DFT results

NaSnBrF₂ (space group P2₁/m) / r²SCAN / mean Bader atomic volume of sodium 9.0 Å³ / mean Bader atomic volume of tin 23.7 Å³ / mean Bader atomic volume of bromine 38.9 Å³ / mean Bader atomic volume of fluorine 15.3 Å³
Tl₂Mg(CO₃)₂ (space group R-3) / r²SCAN+rVV10 / effective hole mass parallel to the ab plane 3.0 mₑ / hole effective mass along the c axis 7.5 mₑ
Sc₄AuGeO (space group Cmcm) / r²SCAN / mean Bader atomic volume of scandium 11.5 Å³ / mean Bader atomic volume of gold 36.2 Å³ / mean Bader atomic volume of germanium 33.7 Å³ / mean Bader atomic volume of oxygen 11.8 Å³
Ag₂Al₂GeS₆ (space group C2/m) / r²SCAN+SOC / Eg (r2SCAN+SOC) 1.55 eV
EuTa₂N₄ (space group Cmcm) / r²SCAN / density of states at the Fermi level with spin-orbit coupling 0.61 per eV per atom
Li₂SbSe₃ (space group C2/m) / r²SCAN / CIELAB lightness L* 57 / color coordinate a* 7 / color parameter b* -9 / C*ab 12
ScTi₃S₆ (space group P-1) / HSE06 / calculated minimum direct energy gap 1.15 eV
ZrMnFe (space group Imma) / r²SCAN / magnitude of CQ(Mn) 28.6 MHz / frequency of the uppermost Mn NQR line 8.59 MHz / main component Vzz of the EFG tensor at Fe -4.05 ×10²¹ V/m² / (Vxx − Vyy)/Vzz at the Fe site 0.13
Al4GeS4 (space group Pa-3) / r²SCAN / energy separation ΔE to the next valence band 0.00 eV
BaMgPt₂In (space group I-4m2) / r²SCAN / interband imaginary permittivity ε″ at 0.5 eV 41 / interband imaginary permittivity ε″ at 0.75 eV 43 / interband imaginary permittivity ε″ at 1 eV 28 / interband imaginary permittivity ε″ at 1.25 eV 26 / interband imaginary permittivity ε″ at 1.5 eV 16 / interband imaginary permittivity ε″ at 2 eV 10
Cs₅CuP₂ (space group P6₃/mmc) / r²SCAN+rVV10 / Cu–P nearest-neighbor distance 2.22 Å / Cs–P nearest-neighbor distance 3.49 Å / Cs–Cu nearest-neighbor distance 3.52 Å
Pd₆CuSn₂ (space group P4₂/mnm) / r²SCAN / volume 16 Å^3/atom
LiMnCrF6 (space group P-31c) / r²SCAN+U / main component Vzz of the EFG tensor at Li 0.034 ×10²¹ V/m² / (Vxx − Vyy)/Vzz at the Li site 0.00 / magnitude of CQ(Li) 0.033 MHz / frequency of the uppermost Li NQR line 0.016 MHz / main component Vzz of the EFG tensor at Mn 3.08 ×10²¹ V/m² / (Vxx − Vyy)/Vzz at the Mn site 0.00
Y5Sc4Ir4 (space group I4/m) / r²SCAN / (ρλ)_max (worst transport axis) 27.6 ×10⁻¹⁶ Ω m²
gersdorffite (NiAsS) (space group P2₁3) / HSE06 / magnitude of the largest Ni magnetic moment within atomic spheres 1.05 μ_B
La₂TiPt₃Si₄ (space group P-4m2) / r²SCAN / Pt–Si nearest-neighbor distance 2.44 Å / Ti–Si nearest-neighbor distance 2.57 Å / La–Si nearest-neighbor distance 3.24 Å